DFT results

r2SCAN+rVV10 predicts that Zn_4 supported on hydroxylated α-Al₂O₃ (0001) with 15.3 bridging OH/nm² (energetically preferred 3D or upright adsorption geometry) has a shortest intracluster Zn–Zn distance of 2.49 Å, a shortest interatomic distance to O in the surface of 2.06 Å, a Σq_Bader over the cluster atoms of 0.01 e, a cluster net spin magnetic moment from Hirshfeld analysis of 0.0 μ_B and a cluster/support interaction energy with the isolated cluster kept at its adsorbed geometry (positive for attraction) of 0.96 eV.

r2SCAN+rVV10 gives a 6-atom Zn cluster on β-Si3N4(10-10) with 4.5 NH2 and 4.5 NH per nm² (lowest flat-lying form) (remark: a lower structure may have been missed; the flat form may be barely stable, or a saddle) a shortest intracluster Zn–Zn distance of 2.53 Å, a shortest interatomic distance to N in the surface of 2.23 Å, a Σq_Bader over the cluster atoms of 0.08 e, a cluster net spin magnetic moment from Hirshfeld analysis of 0.1 μ_B and a cluster/support interaction energy with the isolated cluster kept at its adsorbed geometry (positive for attraction) of 1.77 eV.